[DFT-r2SCAN] ZrInS2 [P-3m1]: real relative permittivity (n² − k²) at 633 nm = 2.7, imaginary dielectric function ε2(633 nm) = 2.3